| Formula | Space group | Theory | Formation energy [eV/atom] | measured |
|---|---|---|---|---|
| In2MgCu2S5 | Cm | DFT-HSE06 | -0.8 | - |
| Be6Cu | R-3 | DFT-r2SCAN | 0.0 | - |
| VTaO4 | I4_1md | r²SCAN+U+rVV10 | -2.9 | - |
| NbHfC2 | I4_1/amd | DFT-r2SCAN | -0.9 | - |
| Bi2O5Te | C2/c | r²SCAN+rVV10 | -1.3 | - |
| ZrMnCo4Ga2 | R-3m | DFT-r2SCAN | -0.3 | - |
| Nb8Sn3K4O24 | R3m | DFT-r2SCAN | -2.5 | - |
| Cd2HgSeS2 | Cmc2_1 | r²SCAN+rVV10 | -0.6 | - |
| Ni8Pt | I4/mmm | DFT-r2SCAN | 0.0 | - |
| TaZrLaSrO4N2 | P2_1 | DFT-HSE06 | -2.7 | - |
| Zr2CO | I4_1/amd | DFT-r2SCAN | -1.9 | - |
| Bi4BaRb2CsO12 | P4/mmm | r²SCAN+rVV10 | -1.5 | - |
| V2Mo2Fe2Si5 | Ibam | DFT-r2SCAN | -0.4 | - |
| Fe3Ni2 | I4/mmm | DFT-r2SCAN | 0.0 | - |
| orthorhombic BaBr2 | - | DFT-r2SCAN | -2.5 | formation enthalpy = -757.3 kJ/mol (298 K) |
| VBaO3 | P6_3/mmc | DFT-PBEsol | -2.8 | - |